crystal	symmetry	case	method	shortest interatomic distance to Co at the core [angstrom]	Löwdin Q(Co), core site [e]	core-centre distance of the minimum-energy site [angstrom]	excess Voronoi volume of its most stable site in the clean dislocation core [%]
Ta	Im-3m	Co on Ta's site at the 1/2⟨111⟩ 71° mixed dislocation, Burgers vector 1/2⟨111⟩, line along ⟨111⟩, glide plane (110), one defect per 8.5 Å of line	DFT (PBEsol)	2.43	0.41	1.5	-4.4